{"formula": "P-4m2 phase of Si₃Ge with zinc substituted for 6.25% of its germanium atoms (7.5×10²⁰ dopants per cm³)", "case": "ordered alloy, periodic array of neutral dopants, at the undoped r2SCAN lattice, no spin-orbit coupling", "xc": "TASK on r2SCAN geometries", "remark": "not checked against measurements", "energy of the conduction valley at 0.33 of the way from Γ to Z relative to the band edge (undoped host) [eV]": 0.254, "change on doping in the energy of the conduction valley at 0.33 of the way from Γ to Z relative to the band edge [eV]": -0.023}
{"formula": "m-zirconium oxide", "case": "Zr-site Li, charge -2, spin 1/2, about C1 symmetry", "xc": "PBEsol on HSE06 geometries", "remark": "this charge is never the stable one", "net spin on all the Li atoms [electrons]": 0.00, "net spin on all the O atoms [electrons]": 1.04, "net spin on all the Zr atoms [electrons]": -0.04}
{"formula": "Langmuir–Hinshelwood step Co(tmeda)Cl₂* + SiH₃* → Co(tmeda)Cl* + SiH₃Cl* on Co/Si-terminated CoSi₂(110)", "case": "tmeda: tetramethylethylenediamine", "xc": "r2SCAN+rVV10//rev-vdW-DF2", "remark": "this method puts whole depositions too far uphill", "reaction energy (each species adsorbed separately) [eV]": 0.47}
{"formula": "enol H(hfac) adsorbate on clean Ta(110)", "case": "coverage 0.81 per nm², intact", "xc": "r2SCAN+rVV10", "remark": "this method missed its lab check", "adsorption energy (negative if bound) [eV]": -4.71}
{"formula": "a-GaZnO (Ga:Zn = 5:1)", "case": "O atom (bonded to 2 Ga and 1 Zn; 2.76 Å from the defect) at an O vacancy (charge +2; the missing O was bonded to 3 Ga and 1 Zn; nearest metals Zn at 2.3 Å, Ga at 2.4 Å, Ga at 2.5 Å, Ga at 2.6 Å and Ga at 3.2 Å)", "xc": "LAK on r2SCAN geometries", "remark": "such values missed their lab check; a learned potential made the glass; includes a lasting rearrangement of the glass", "quadrupole coupling C_Q of ¹⁷O [MHz]": 5.50}
{"formula": "gaseous RhH(Me-amd)(SH)(CO)2", "case": "Me-amd: N,N'-dimethylacetamidinate", "xc": "ωB97X-D3(BJ)", "remark": "a species has a lower, rearranged form", "dipole moment [D]": 2.60}
{"formula": "amorphous In-Ga-Zn oxide (In:Ga:Zn = 2:1:3)", "case": "In atom (bonded to 6 O; 2.74 Å from the defect) at interstitial H (charge +1; as a hydroxyl; nearest metals Zn at 2.4 Å, Zn at 2.5 Å, In at 2.5 Å, Ga at 2.7 Å and In at 2.7 Å)", "xc": "r²SCAN", "remark": "such values missed their lab check, which had only other elements; a learned potential made the glass; includes a lasting rearrangement of the glass", "quadrupole coupling C_Q of ¹¹⁵In [MHz]": 214, "field-gradient asymmetry η": 0.37}
{"formula": "carbon", "sg": "#227", "case": "complex of an O substitutional and a Ge substitutional, charge +2, atom: O with 3 C at 1.63 to 1.64 Å and 1 Ge at 1.82 Å, part of the defect", "xc": "r2SCAN ΔSCF", "remark": "such values missed their lab check; one k-point can split like atoms by about 0.3 eV", "initial-state part of the O 1s shift (relative to interstitial O at charge 0) [eV]": 6.38}
{"formula": "clean Mo(110)", "case": "gain peak (mostly the C-H stretch of CH3 bonded to three Mo) in the infrared difference spectrum (after less before, reacting groups only, field normal to the surface, 20 cm-1 line width) of the step InMe3 → InMe2* + Me*, 1.1 nm² cell", "xc": "r2SCAN+rVV10", "remark": "such values missed their lab check in r2SCAN+rVV10; the product may have lower forms", "harmonic wavenumber [cm-1]": 2650}
{"formula": "amorphous In-Zn oxide (In:Zn = 1:3)", "case": "Zn atom (bonded to 4 O; 3.46 Å from the defect) at interstitial H (charge -1; as H on metal; nearest metals Zn at 1.5 Å, Zn at 1.8 Å, Zn at 2.1 Å, Zn at 2.7 Å and Zn at 3.1 Å)", "xc": "LAK on r2SCAN geometries", "remark": "such values missed their lab check; a learned potential made the glass; usually not the lowest form at this charge", "quadrupole coupling C_Q of ⁶⁷Zn [MHz]": -18.0}
{"formula": "gallium(III) arsenide", "sg": "#216", "case": "Ni interstitial at the Ga core of the vacancy-type Frank partial, Burgers vector 1/3⟨111⟩, line along ⟨110⟩, fault plane (111), lowest core structure found, one defect per 16.0 Å of line", "xc": "HSE06 on r2SCAN geometries", "remark": "not checked against measurements", "most stable charge state (at the core, Fermi level at mid-gap) [e]": 1, "most stable charge state (in the bulk, Fermi level at mid-gap) [e]": 0.00, "transition level above the bulk valence band (+1/0, in the bulk) [eV]": 0.60}
{"formula": "amorphous In-Zn oxide (In:Zn = 1:5)", "case": "Zn atom (bonded to 4 O; 3.90 Å from the defect) at an O vacancy holding one H (charge +1; as H on metal; the missing O was bonded to 2 In and 1 Zn; nearest metals Zn at 2.0 Å, In at 2.1 Å, In at 2.5 Å, Zn at 2.8 Å and Zn at 3.2 Å)", "xc": "r²SCAN", "remark": "such values missed their lab check; a learned potential made the glass", "quadrupole coupling C_Q of ⁶⁷Zn [MHz]": -12.0, "field-gradient asymmetry η": 0.63}